First-principles data

Within r²SCAN+rVV10//rev-vdW-DF2, ScHCl2 adsorbed on Al/Sc-terminated Al3Sc(111) (remark: the same calculation in rev-vdW-DF2 missed its lab check) is found to have a ΔE_f (vs. Sc(s), HCl(g), H2(g)) of -5.55 eV.
Within r²SCAN, the Σ = 3 (331)/(5 5 11) asymmetrical tilt boundary about [1-10] in silicon with the diamond cubic structure is found to have a r_max of interstitial sites (site centre to nearest nucleus) of 2.60 angstrom.
Within PBE0-D3(BJ)/SMD//B3LYP-D4, OH⁻-mediated Si–N bond breaking in the Si(OH)3-NHSiF3 cluster model of silicon nitride in water (1 M etchant, 3 more waters treated explicitly, associative channel) (remark: this method missed its lab check) is found to have a ΔG_PC relative to isolated reactants (T = 25 °C) of -33.6 kJ mol⁻¹.
Within r²SCAN+rVV10//rev-vdW-DF2, the reaction Ti(CH3CH(CH3)O)2* → Ti(CH3CH(CH3)O)* + CH3CH(CH3)O* on Si-terminated C49-TiSi2(021) (axes a < c < b) (remark: the same calculation in rev-vdW-DF2 missed its lab check; the surface itself rearranges) is found to have an activation energy from the adsorbed reactant of 0.40 eV.
the reaction Ta((CH3)3CN)(N(CH3)2)N* → Ta((CH3)3CN)(N(CH3)2)* + N* on N-terminated ε-TaN(10-11) was studied in harmonic transition-state theory on optB88-vdW//rev-vdW-DF2 (remark: the same calculation in rev-vdW-DF2 missed its lab check on barriers), where its log10 of the forward rate constant in s⁻¹ at 200 °C equals 1.2, its log10 of the forward rate constant in s⁻¹ at 300 °C equals 3.3, its log10 of the forward rate constant in s⁻¹ at 400 °C equals 4.8 and its common logarithm of the rate constant of the back reaction in s⁻¹ per site, at 300 °C and unit coverages equals 8.0.
An O atom (bonded to 2 In and 2 Zn; 2.75 Å from the defect) at an O vacancy holding one H (charge +1; as H on metal; the missing O was bonded to 1 In, 2 Ga and 1 Zn; nearest metals Zn at 2.0 Å, Ga at 2.2 Å, In at 2.3 Å, Zn at 3.3 Å and Ga at 3.4 Å) in amorphous InGaZnO4 was studied in LAK on r²SCAN geometries (remark: such values missed their lab check; a learned potential made the glass; includes a lasting rearrangement of the glass), where its C_Q(¹⁷O) equals -2.43 MHz.
Within harmonic transition-state theory on rev-vdW-DF2, the reaction PhEt* → cyclo[C(CHCH3)CHCHCHCHCH]* + H* on Ru(0001) (PhEt: ethylbenzene) (remark: this method missed its lab check on barriers) is found to have a log10 of the forward rate constant in s⁻¹ at 200 °C of 11.7, a log10 of the forward rate constant in s⁻¹ at 300 °C of 11.9, a log10 of the forward rate constant in s⁻¹ at 400 °C of 12.0, a common logarithm of the rate constant of the back reaction in s⁻¹ per site, at 300 °C and unit coverages of 6.3 and a log10 of the reactive sticking probability at 300 °C of 0.0.
an α-In2Se3-type monolayer of In2S3 at the transition state of uniform reversal with its dipole opposite to the polar form's (the polar form is taken with its fourfold metal below and sixfold above, in an applied vertical field D/ε0, positive upward, atoms held fixed) was studied in GGA-PBEsol (remark: not checked against measurements), where its relative energy at 2 V/nm (polar phase at the same field taken as zero) equals -7.64 meV per 5-atom cell.
Within r²SCAN+rVV10, a slab model of the orthorhombic Pca21 ZrO2 (001) surface (free-standing, 6 cation layers) ([001] polar axis, 1×2 in-plane supercell, 1 extra O²⁻ on the positive surface and 1 missing from the negative surface per 53 Å²) (remark: the same calculation in HSE06 missed its lab check; the k-mesh can miss a band edge) is found to have an ionization energy from the bulk VBM at the positive polar surface of 7.39 eV and an ionisation potential from the bulk valence band maximum at the negatively polarised face of 8.00 eV.
Y-doped tetragonal (P42/nmc) Hf0.5Zr0.5O2 with Y on 12.5% of cation sites and compensating vacancies on 3.12% of O sites (fully relaxed, single Hf14Zr14Y4O62 SQS) was studied in r²SCAN+rVV10, where its crystallographic density equals 7.913 g/cm³ and its effective polar-mode frequency equals 241 cm⁻¹.
lanthanum substituted for hafnium and complexed with one oxygen vacancy at the head-to-tail 90° (011) domain boundary in orthorhombic HfO2 (space group Pca21) (a twin that exchanges b and c, by the operation (a,c,b), charge +1, defect at (0, 0, 0) and (0.25, -0.25, -0.25) of the non-polar parent's cell, 3-fold O site, one defect per 74 Å² of wall) was studied in HSE06 on r²SCAN+rVV10 geometries (remark: not checked against measurements; the periodic cell distorts the wall's potential step; the wall slides freely from some places; uncorrected for its images' field, which can attract the wall), where its defect–domain-wall binding energy (positive = attractive) equals 0.635 eV.
Within r²SCAN + Boltzmann transport with a constant mean free path, Li7Sn2 (Cmmm) (r2SCAN structure, axes c < a < b) (remark: this method missed its lab check; so anisotropic that a polycrystal's value can lie far from the mean) is found to have an apparent Hall density at T = 295 K based on the magnitude of the average R_H of 0.560 ×10²² cm⁻³ and a Hall mobility per nm of mean free path at 295 K of 2.25 cm² V⁻¹ s⁻¹.
Within r²SCAN+rVV10, TiO2 in the rutile structure with Ba on 1 of the Ti sites and F on 2 of the O sites in 8 formula units (lowest-energy configuration found, zero stress, space group Imm2) (remark: not checked against measurements; the rutile cell is partly reconstructed) is found to have a proportion of the valence band edge derived from oxygen states of 0.95, a fraction of Ti character at the bottom of the conduction band of 0.94 and a fraction of O character at the bottom of the conduction band of 0.05.
Within ωB97X-D3(BJ), the gas-phase protolysis Rh(C2H4)2Cp + CH3OH → Rh(C2H4)2(CH3O) + CpH is found to have an internuclear separation of the reacting Rh–C bond in the first reactant of 2.20 angstrom, a MBO(Rh–C) for the reacting bond in the first reactant of 1.83, a Hirshfeld partial charge on the Rh atom of the first reactant of 0.37 e, a second reactant's reacting H–O bond length of 0.96 angstrom and a Mayer bond index for the H-O bond that reacts in the second reactant of 0.98.
the gas-phase reaction TeHEt → TeH2 + C2H4 was studied in ωB97M-V//PBE0-D3(BJ) (remark: not checked against measurements), where its heat of reaction at 298 K (ΔH, negative if exothermic) equals 92.8 kJ mol⁻¹, its reaction Gibbs free energy at 298 K and 1 bar equals 53 kJ mol⁻¹, its reaction Gibbs free energy at 500 K and 1 bar equals 27 kJ mol⁻¹ and its reaction Gibbs free energy at 700 K and 1 bar equals 0.0 kJ mol⁻¹.
Within rev-vdW-DF2, N in place of one Si atom in the top plane of the Si/Ti-terminated TiSi(210) surface (axes b < c < a) is found to have a signed vertical distance of N above the clean slab's top atoms of -0.45 angstrom, an off-site relaxation distance of nitrogen of 0.69 angstrom, a closest nitrogen–titanium contact distance of 1.96 angstrom, a Bader effective charge of N of -1.49 e and a maximum host-atom displacement of 0.33 angstrom.